First-principles data

bismuth orthoniobate (BiNbO4) [P2/c, monoclinic] | GGA-PBE | directional harmonic mean hole mass ⟨1/mh*⟩⁻¹: 0.876 m_e | VRH shear modulus G: 46.17 GPa | Hill-averaged Young's modulus: 121.0 GPa | VRH Poisson's ratio: 0.310 | polycrystalline longitudinal elastic wave velocity vl: 4.751 km/s
MoSSe [P6_3mc, hexagonal], freestanding sheet, 3 layers | r2SCAN+rVV10 | directional harmonic mean hole mass ⟨1/mh*⟩⁻¹: 1.032 m_e
ReK2I4Cl2 [I4/mmm, tetragonal] | RPBE (remark: doubtful) | directional harmonic mean hole mass ⟨1/mh*⟩⁻¹: 1.809 m_e
ordered WS0.5Se1.5 [P2/m, monoclinic], freestanding sheet, 1 layer | PBE+D3(BJ) | directional harmonic mean hole mass ⟨1/mh*⟩⁻¹: 0.454 m_e
ordered Ba0.75Sr0.25FI [I4mm, tetragonal] | GGA-PBEsol (remark: doubtful) | directional harmonic mean hole mass ⟨1/mh*⟩⁻¹: 1.022 m_e
SnGe2N4 [P21/m] | SCAN (remark: doubtful) | directional harmonic mean hole mass ⟨1/mh*⟩⁻¹: 5.300 m_e
La4Al3GaO12 [R-3] | GGA-PBEsol (remark: doubtful) | directional harmonic mean hole mass ⟨1/mh*⟩⁻¹: 1.646 m_e
ordered Ge2Sn0.5Si0.5N4 [Pm, monoclinic] | optB88-vdW (remark: doubtful) | directional harmonic mean hole mass ⟨1/mh*⟩⁻¹: 8.486 m_e
Pb5S4Se [C2/m] | revTPSS (remark: doubtful) | directional harmonic mean hole mass ⟨1/mh*⟩⁻¹: 0.138 m_e
Na2K2H3Cl [I4/mmm] | RPBE | directional harmonic mean hole mass ⟨1/mh*⟩⁻¹: 1.354 m_e
BiSb3Sn4O14 [R-3m, rhombohedral] | LAK | directional harmonic mean hole mass ⟨1/mh*⟩⁻¹: 3.177 m_e
InGaAl6B4As12 [P1] | GGA-PBEsol | directional harmonic mean hole mass ⟨1/mh*⟩⁻¹: 0.162 m_e
cesium rubidium tantalum oxide CsRb2TaO8 [I-42m, tetragonal] | r²SCAN | directional harmonic mean hole mass ⟨1/mh*⟩⁻¹: 4.964 m_e | VRH shear modulus G: 14.21 GPa | Hill-averaged Young's modulus: 37.30 GPa | C11: 72.39 GPa | C12: 30.55 GPa | C13: 13.89 GPa
gallium monosulfide (GaS) [R-3m, rhombohedral], freestanding sheet, 2 layers | PBE+D4 | directional harmonic mean hole mass ⟨1/mh*⟩⁻¹: 4.135 m_e
BiMn2SbSe4I2 [Cm, monoclinic] | SCAN | directional harmonic mean hole mass ⟨1/mh*⟩⁻¹: 0.713 m_e | max. atomic spin moment ms: 4.405 μ_B
cubic rubidium calcium trichloride | DFT-LDA (remark: doubtful) | directional harmonic mean hole mass ⟨1/mh*⟩⁻¹: 1.512 m_e
Ga3Al3AsP5 [Cm] | GGA-PBEsol | directional harmonic mean hole mass ⟨1/mh*⟩⁻¹: 0.259 m_e | ΔH_mix relative to GaAlAs2 (P1) and GaAlP2 (P1): 3.553 meV per atom
magnesium lanthanum oxide MgLa2O4 [I4/mmm, tetragonal] | PBE+D3(BJ) (remark: doubtful) | directional harmonic mean hole mass ⟨1/mh*⟩⁻¹: 1.836 m_e
hafnium zirconium tin oxide Hf2ZrSnO8 [I-42m, tetragonal] | r²SCAN | directional harmonic mean hole mass ⟨1/mh*⟩⁻¹: 1.609 m_e
PtS2 [P-3m1], sheet, 3 layers | optB88-vdW | directional harmonic mean hole mass ⟨1/mh*⟩⁻¹: 1.048 m_e
ordered Bi2Se1.5S1.5 [P2/m, monoclinic] | PBE+D3(BJ) | directional harmonic mean hole mass ⟨1/mh*⟩⁻¹: 0.202 m_e | VRH shear modulus G: 23.25 GPa | Hill-averaged Young's modulus: 57.64 GPa | maximum zone-centre phonon frequency ω_max of the modelled cell: 238.0 cm-1 | ΔH_mix relative to Bi2Se3 (R-3m) and Bi2S3 (R-3m): 6.882 meV per atom
ordered Ba0.25Sr0.75FI [I4mm, tetragonal] | GGA-PBEsol (remark: doubtful) | directional harmonic mean hole mass ⟨1/mh*⟩⁻¹: 0.964 m_e
ordered BeSi0.5Ge0.5As2 [I-4, tetragonal] | GGA-PBE | directional harmonic mean hole mass ⟨1/mh*⟩⁻¹: 0.190 m_e | VRH shear modulus G: 54.41 GPa | Hill-averaged Young's modulus: 130.7 GPa | maximum zone-centre phonon frequency ω_max of the modelled cell: 538.9 cm-1 | ΔH_mix relative to BeGeAs2 (I-42d) and BeSiAs2 (I-42d): 0.634 meV per atom | VRH Poisson's ratio: 0.201
6R-plumbous iodide | DFT-LDA | directional harmonic mean hole mass ⟨1/mh*⟩⁻¹: 0.761 m_e
Sn2S3Se [Cm], sheet, 3 layers | r2SCAN+D3(BJ) (remark: doubtful) | directional harmonic mean hole mass ⟨1/mh*⟩⁻¹: 0.480 m_e
Sr2Pb2ZrSnTi2O12 [I4mm] | r²SCAN (remark: doubtful) | directional harmonic mean hole mass ⟨1/mh*⟩⁻¹: 1.579 m_e
boron nitride (BN) [P-6m2, hexagonal], freestanding sheet, 1 layer | GGA-PBE | directional harmonic mean hole mass ⟨1/mh*⟩⁻¹: 0.628 m_e
ordered Mg0.5Cd0.5SeO4 [C2/m, monoclinic] | PBE+D3 | directional harmonic mean hole mass ⟨1/mh*⟩⁻¹: 1.855 m_e
B6N3As2P [P31m, trigonal] | GFN1-xTB (tight binding) | directional harmonic mean hole mass ⟨1/mh*⟩⁻¹: 0.314 m_e | VRH shear modulus G: 139.9 GPa | Hill-averaged Young's modulus: 346.0 GPa | maximum zone-centre phonon frequency ω_max of the modelled cell: 937.7 cm-1 | VRH Poisson's ratio: 0.236 | Vickers hardness predicted by an empirical model: 21.13 GPa
ordered AlP0.25Sb0.25As0.5 [Pm, monoclinic] | PBE+D3(BJ) | directional harmonic mean hole mass ⟨1/mh*⟩⁻¹: 0.356 m_e | VRH shear modulus G: 39.81 GPa | Hill-averaged Young's modulus: 100.3 GPa | maximum zone-centre phonon frequency ω_max of the modelled cell: 407.6 cm-1 | ΔH_mix relative to Al4PAs3 (Pmm2) and Al4PSb3 (Pmm2): 17.42 meV per atom | VRH Poisson's ratio: 0.260
Be2CaCS [P3m1, trigonal] | WC | directional harmonic mean hole mass ⟨1/mh*⟩⁻¹: 0.482 m_e
Al3Ga2InAs4P2 [P1, triclinic] | r²SCAN | directional harmonic mean hole mass ⟨1/mh*⟩⁻¹: 0.241 m_e